Simulation summary

compound  case  functional  remark  result
non-crystalline Si₃N₄ with surface concentrations [NH₂] = 4.3 nm⁻² and [NH] = 4.3 nm⁻²  etch step (*N)SiF3 + HCl(g) → *NH + SiClF3(g) (HCl breaking the last Si-N back bond; once the site has reacted with 2 HF; the site also has a dative bond to *NH2), reacting Si initially bonded to three F (1.61, 1.61, 1.63 Å) and two N (1.73, 2.15 Å), breaking the 1.73 Å bond, cell area 1.16 nm²  r2SCAN+rVV10  one patch of a glass that a learned potential made; one site of one small amorphous model; the surface is metastable, as it has a lower form  computed Eg of the thin slab before reaction, surface states included 3.96 eV
hydroxylated α-Al2O3(0001), with 15.3 bridging OH per nm²  band of the O-H stretch of OH bonded to Mo (one mode per cell) at the reacting site after the step O-MoCl4* + H2O → O-MoCl3(OH)* + HCl (earlier: MoCl5 binds at O-H and loses Cl as HCl), 1.4 nm² cell  r2SCAN+rVV10  not checked against measurements; the product may have lower forms  out-of-plane IR intensity per cell 0.2 km/mol